Q: What does SG4 give for a substitutional Y impurity at the La site (next to 12 Al and 4 Ga) in ordered LaGa0.5Al3.5 in P4mm (1 out of 8) (remark: doubtful: it includes the strain energy of another functional's geometry)?
A: The substitutional energy is 0.59 eV.

Task: estimate the TM result for a substitutional Pd impurity at the Au site (site 2 of 3) in ordered LaAu2Ga1.5Al0.5 in C222 (1 out of 12) (remark: doubtful: it includes the strain energy of another functional's geometry).
Answer: substitutional energy -0.32 eV

Q: What does r2SCAN give for a substitutional Sc impurity at the La site in SrLa2O4 in Fd-3m (1 out of 8)?
A: The substitutional energy is -0.19 eV.

Task: estimate the HSE06 result for a substitutional Si impurity at the P site in BeGePAs in I212121 (1 out of 16) (remark: doubtful: it includes the strain energy of another functional's geometry).
Answer: substitutional energy 2.08 eV

Task: estimate the LDA result for a substitutional N impurity at the O site (2-fold site) in Li2SO4 (dilithium sulfate) in Cmcm (1 out of 24) (remark: doubtful: it includes the strain energy of another functional's geometry).
Answer: substitutional energy 4.91 eV

Task: estimate the PET-OMat-S (machine-learned potential) result for Sc substituting for Pt in L12 TiPt3 in Pm-3m (1 in 24).
Answer: substitutional energy -0.11 eV

Task: estimate the HSE06 result for a substitutional Sc impurity at the Ti site in orthorhombic calcium titanium trioxide (1 out of 8) (remark: doubtful: it includes the strain energy of another functional's geometry).
Answer: substitutional energy 2.86 eV

Q: What does HSE06 give for a substitutional Rh impurity at the Ru site in CsCl-type TiRu (1 out of 16)?
A: The substitutional energy is 0.17 eV.

Task: estimate the HSE06 result for a substitutional Ta impurity at the Mo site in MoPd6Al in P4/mmm (1 out of 4) (remark: doubtful: it includes the strain energy of another functional's geometry).
Answer: substitutional energy -2.55 eV

Task: estimate the r2SCAN result for W substituting for Mo (site 2 of 2) in VMo2TaS8 in Pmm2 (1 in 4) (remark: doubtful: it includes the strain energy of another functional's geometry).
Answer: substitutional energy 0.21 eV

Task: estimate the r2SCAN+SOC result for a substitutional Pb impurity at the Al site (next to 4 P) in Al4NP3 in Amm2 (1 out of 24) (remark: doubtful).
Answer: substitutional energy 3.02 eV

Q: What does PBEsol give for a substitutional Pt impurity at the Ag site (10-fold site) in CaAg6Ga4 in P-6m2 (1 out of 18)?
A: The substitutional energy is -1.12 eV.

Q: What does r2SCAN give for a substitutional Ni impurity at the Ru site in MgLaRu2Ge2 in P4mm (1 out of 8)?
A: The substitutional energy is 0.52 eV.

Task: estimate the SevenNet-0 (machine-learned potential) result for a substitutional I impurity at the Se site (site 3 of 4) in NbWS2Se2 in P3m1 (1 out of 16) (remark: doubtful: it includes the strain energy of another functional's geometry).
Answer: substitutional energy 0.44 eV

Task: estimate the AM05 result for a substitutional Sn impurity at the Si site (6-fold site) in HfGe2Si3N8 in C2/m (1 out of 6) (remark: doubtful: it includes the strain energy of another functional's geometry).
Answer: substitutional energy 3.02 eV

Q: What does vdW-DF give for a substitutional P impurity at the Sb site in La3Au3Sb4 in I-43d (1 out of 16) (remark: doubtful: it includes the strain energy of another functional's geometry)?
A: The substitutional energy is 0.37 eV.

Task: estimate the r2SCAN result for a substitutional Zr impurity at the La site in LaBiTe in Pnma (1 out of 8).
Answer: substitutional energy 3.20 eV

Q: What does r2SCAN+rVV10 give for a substitutional Si impurity at the Ge site in CuIrGeS4 in Imma (1 out of 4)?
A: The substitutional energy is -0.86 eV.

Q: What does r2SCAN give for a substitutional Os impurity at the Fe site in FeRh4 in I4/mmm (1 out of 5) (remark: not the ground state)?
A: The substitutional energy is 0.31 eV.

Q: What does HSE06 give for a substitutional Ge impurity at the Al site in Cr4AlB6 MAB phase (1 out of 4) (remark: doubtful: it includes the strain energy of another functional's geometry)?
A: The substitutional energy is 1.80 eV.

Q: What does HSE06 give for a substitutional Sn impurity at the Sb site in Nb3Sb2Te5 in I-43m (1 out of 8) (remark: doubtful: it includes the strain energy of another functional's geometry)?
A: The substitutional energy is 0.93 eV.

Q: What does HSE06 give for a substitutional In impurity at the vanadium site in CsCl-type VRu (1 out of 16)?
A: The substitutional energy is -0.41 eV.

Task: estimate the r2SCAN result for a substitutional Hf impurity at the Nb site in NbCu2 in P6/mmm (1 out of 12).
Answer: substitutional energy -0.49 eV

Task: estimate the LDA result for a substitutional Co impurity in rhombohedral elemental bismuth (1 out of 32) (remark: doubtful: it includes the strain energy of another functional's geometry).
Answer: substitutional energy 1.86 eV

Task: estimate the PET-OMAD-S (machine-learned potential) result for a substitutional Cd impurity at the In site in Hf2Pd3In in P-3m1 (1 out of 6).
Answer: substitutional energy 0.24 eV

Q: What does HSE06 give for In substituting for Sc in rock-salt ScS in Fm-3m (1 in 27)?
A: The substitutional energy is 3.77 eV.

Task: estimate the SevenNet-0 (machine-learned potential) result for a substitutional Br impurity at the O site (6-fold site) in tetragonal strontium hafnium oxide in I4/mcm (1 out of 18).
Answer: substitutional energy 5.75 eV

Q: What does PET-OMat-S (machine-learned potential) give for Al substituting for Ge in Ba5Ge2Bi in Fmmm (1 in 8)?
A: The substitutional energy is 1.13 eV.

Q: What does LDA give for a substitutional Si impurity at the C site in Hf4GeC2P in P-6m2 (1 out of 8) (remark: doubtful: it includes the strain energy of another functional's geometry)?
A: The substitutional energy is 2.65 eV.

Task: estimate the PBEsol result for a substitutional As impurity at the N site (site 2 of 2) in LiCaGaN2 in P21/c (1 out of 16).
Answer: substitutional energy 2.23 eV

Q: What does MS0 give for a substitutional O impurity at the S site in ordered AgAlS0.5Te1.5 in C2 (1 out of 4) (remark: doubtful: it includes the strain energy of another functional's geometry)?
A: The substitutional energy is -2.10 eV.

Q: What does LDA give for a substitutional Ir impurity at the Se site in beta-indium(II) selenide in P63/mmc (1 out of 16) (remark: doubtful: it includes the strain energy of another functional's geometry)?
A: The substitutional energy is 3.80 eV.